C4H8CuN2O4 (P21/c)
functional: vdW-DF-cx
calculated VBM–CBM gap: 0.76 eV

CdMg2Li9O3 (P-3m1), at the lattice parameters of Li9Mg2CoO3
functional: r2SCAN
average nearest-neighbor distance: 2.160 Å
average Cd-site bond length (12 nearest neighbors): 2.814 Å

Au5Pt (P-62m)
functional: BEEF-vdW
volume: 18.2 Å^3/atom

In2La (Cmmm), at the lattice parameters of CeIn2
functional: PBEsol
calculated VBM–CBM gap: 0.00 eV

Sn6AgCo (R-3)
functional: PBEsol
formation energy per atom: 0.02 eV/atom

LaY2ScP4 (Imma), -1.5% biaxial strain in the (001) plane
functional: PBEsol
ΔE vs. the undeformed cell: 5.803 meV per atom
average of the two in-plane principal stresses (tension taken as positive): -2.790 GPa

Ag2YGaGeO6 (C2), at 6 GPa
functional: Hartree-Fock
calculated direct band gap: 11.10 eV

CoAuAgIn (I-4m2)
functional: r2SCAN+rVV10
average DOS within approximately ±0.4 eV of the Fermi level: 0.372 states/eV per atom
highest spin moment of any atom: 1.919 μ_B